Crystal	Symmetry	System	Theory	Remark	Result
Mo(110) surface with a 1/2 ML (2×1) oxygen overlayer in threefold sites	-	F atom (in F4Mo; bonded to Mo, and to Mo of the surface) of reacted MoF6 (split into F4Mo (on Mo and O) and 2 × F (on Mo)), 0.89 nm⁻² coverage	r2SCAN on r2SCAN+rVV10 geometries	other products may be lower	Bader charge of F (ground state) -0.69 e; Bader charge of F (with the core hole, counting its charge) -0.04 e; adsorbate's gain of Bader electrons with the core hole (which overstates the charge transfer) 0.55
hydroxyl-covered (0001) face of alpha-Al2O3 bearing 15.3 bridged OH groups per square nanometre	-	F atom (in F5Mo; bonded to Mo) of the adsorbed product of the step O-H* + MoF6 → O-MoF5* + HF, 0.73 nm⁻² coverage	r2SCAN on r2SCAN+rVV10 geometries	the product may have lower forms	Bader charge of F (ground state) -0.60 e
hydroxylated monoclinic HfO2(-111), with 2.3 terminal OH and 2.3 bridging OH per nm²	-	F atom (bonded to Xe, and to Hf of the surface) of intact adsorbed XeF2, coverage 0.76 per nm²	r2SCAN on r2SCAN+rVV10 geometries	at best metastable, as a reacted form is lower; less sure, as electrons probably drifted into a level that the hole pulls down	Bader charge of F (with the core hole, counting its charge) -0.02 e; adsorbate's gain of Bader electrons with the core hole (which overstates the charge transfer) 0.27
monoclinic ZrO2	-	F substituting for O paired with H in an interstitial position, charge 0, on the O site with 3 Zr at 2.05 to 2.16 Å, atom: F with 3 Zr at 2.17 to 2.31 Å and 6 O at 2.54 to 2.81 Å, part of the defect	r2SCAN	-	Bader charge of F (ground state) -0.81 e
β-Si3N4(0001) with 6.0 F and 6.0 NH per nm²	-	F atom (bonded to Si of the surface) of reacted F2 (split into F (on N) and F (on Si)), coverage 0.67 per nm²	r2SCAN on r2SCAN+rVV10 geometries	other products may be lower	Bader charge of F (ground state) -0.84 e; Bader charge of F (with the core hole, counting its charge) -0.01 e; adsorbate's gain of Bader electrons with the core hole (which overstates the charge transfer) 0.17
Si(100)-(2×1):H with H–Si–Si–H dimers	-	F atom (in F2S; bonded to S; one of 2 alike) of reacted SF4 (split into F2S (on Si) and 2 × F (on Si)), 0.85 nm⁻² coverage	r2SCAN on r2SCAN+rVV10 geometries	other products may be lower	Bader charge of F (ground state) -0.75 e; Bader charge of F (with the core hole, counting its charge) -0.08 e; adsorbate's gain of Bader electrons with the core hole (which overstates the charge transfer) 0.33
gaseous phosphorus pentafluoride (PF5)	-	F atom (bonded to P; F-P 1.58 Å; one of 2 alike), one molecule in free space	r2SCAN on r2SCAN+rVV10 geometries	-	Bader charge of F (ground state) -0.79 e; Bader charge of F (with the core hole, counting its charge) 0.02 e
AuAl2	Fm-3m, cubic	one F atom captured by the Al monovacancy, F in 1-fold Al coordination	r2SCAN	-	Bader charge of F -0.87 e; Bader volume of F 13.2 Å³
clean C54-TiSi2(001) slab	-	F atom (bonded to Mo, and to Si of the surface) of intact adsorbed MoF6, 0.64 nm⁻² coverage	r2SCAN on r2SCAN+rVV10 geometries	the thin slab distorts; the surface is metastable, as it has a lower form; partly dissociated, with a bond stretched by over 18%; at best metastable, as a reacted form is lower; a bond of the surface opens	Bader charge of F (ground state) -0.82 e; Bader charge of F (with the core hole, counting its charge) -0.09 e; adsorbate's gain of Bader electrons with the core hole (which overstates the charge transfer) 0.44
CaF2	Fm-3m, cubic	H in an interstitial position paired with H in an interstitial position, defect charge of 0	r2SCAN	-	Bader charge of F (mean over 8 atoms 2.4 Å from the defect's centre) -0.85 e; Bader charge of Ca (mean over 6 atoms 2.7 Å from the defect's centre) 1.69 e
α-quartz SiO2	-	F substituting for O paired with Hf substituting for Si, charge -1, atom: F with 1 Hf at 1.97 Å and 1 O at 2.54 Å, part of the defect	r2SCAN	-	Bader charge of F (ground state) -0.77 e
Cu	Fm-3m, cubic	diffusion of interstitial F, F in 4-fold Cu coordination at the rate-determining saddle point for three-dimensional diffusion	r2SCAN	-	Bader charge of F -0.76 e; Bader volume of F 8.3 Å³
Ru	P6_3/mmc, hexagonal	diffusion of interstitial F, F in 3-fold Ru coordination at the rate-determining saddle point for three-dimensional diffusion	r2SCAN	-	Bader charge of F -0.72 e; Bader volume of F 6.8 Å³
CuAl2	I4/mcm	F-O pair (interstitial F and interstitial O), θ phase structure, 96-site supercell, 2.94 Å apart, sharing no host neighbours, F beside 2 Al, O beside 4 Al	r2SCAN	leaves out electrons at density maxima between the atoms	Bader charge of F -1.02 e; Bader charge of O -1.81 e
a-InGaZnO4 with OH coverage of 6.9 nm⁻²	-	F atom (bonded to Ga of the surface; accepting an H bond from O) of reacted NF3 (split into FNO (with O from the slab, with no bond to the surface), F (on Ga and Zn) and F (on Ga)), 0.86 nm⁻² coverage	r2SCAN on r2SCAN+rVV10 geometries	one small patch, and a learned potential made the glass; the surface is metastable, as it has a lower form; other products may be lower	Bader charge of F (ground state) -0.76 e; Bader charge of F (with the core hole, counting its charge) 0.01 e; adsorbate's gain of Bader electrons with the core hole (which overstates the charge transfer) 0.25
Ir(111), with a quarter layer of O in fcc hollows (2×2)	-	F atom (bonded to Ir of the surface; accepting an H bond from O) of reacted HF (split into F (on Ir) and H (on O)), coverage 0.98 per nm²	r2SCAN on r2SCAN+rVV10 geometries	other products may be lower	Bader charge of F (ground state) -0.62 e; Bader charge of F (with the core hole, counting its charge) -0.01 e; adsorbate's gain of Bader electrons with the core hole (which overstates the charge transfer) 0.38